First-principles data

ordered W0.5Mo0.5Se2 in #187, (0001) plane strained biaxially by +2%, remaining dimensions unchanged / GFN1-xTB (tight binding) / hole effective mass mh* harmonically averaged over directions 0.625 m₀ / energy difference ΔE with respect to the unstrained lattice 8.380 meV/atom / direction-averaged in-plane stress σip (positive for tension) 3.366 GPa
ScPb2NbO6 in #38 / DFT-PBEsol / hole effective mass mh* harmonically averaged over directions 0.569 m₀ / GH 49.16 GPa / Young's modulus (Voigt–Reuss–Hill average) 128.2 GPa / Poisson's ratio (Hill) 0.304 / longitudinal sound velocity vl (polycrystalline) 4.718 km s⁻¹
ordered In0.25Ga0.75N in #156 / DFT-PBEsol / hole effective mass mh* harmonically averaged over directions 0.382 m₀
GdScO3 in #62, ε_[100] = +3%, uniaxial / DFT-PBE / hole effective mass mh* harmonically averaged over directions 0.994 m₀ / maximum atom-resolved spin moment 6.777 Bohr magnetons / energy difference ΔE with respect to the unstrained lattice 7.764 meV/atom / uniaxial stress (tension positive) 6.683 GPa
SnWO5 in #8 / WC (remark: doubtful) / hole effective mass mh* harmonically averaged over directions 5.834 m₀
HfZrSn2Se8 in #5, (010) plane strained biaxially by -3%, remaining dimensions unchanged / DFT-PBEsol (remark: doubtful) / hole effective mass mh* harmonically averaged over directions 0.568 m₀
ScCu2GaO4 in #164, -1.5% (0001) biaxial strain / DFT-PBEsol (remark: doubtful) / hole effective mass mh* harmonically averaged over directions 1.192 m₀
cubic Ba2BiTaO6 in #225 / DFT-PBE / hole effective mass mh* harmonically averaged over directions 0.368 m₀
SnGe4Si7 in Cm, +0.75% uniaxial strain along [010] / DFT (LDA) / hole effective mass mh* harmonically averaged over directions 0.152 m₀
In3GaAl2Sb6 in #115 / PW91 (remark: doubtful: the gap is so narrow that the bands may be inverted) / hole effective mass mh* harmonically averaged over directions 0.050 m₀
K3GaSe3 in #14, (010) plane strained biaxially by -4.5%, remaining dimensions unchanged / DFT-PBE (remark: doubtful) / hole effective mass mh* harmonically averaged over directions 2.595 m₀
B-Nb2O5 / GLLB-SC / hole effective mass mh* harmonically averaged over directions 4.173 m₀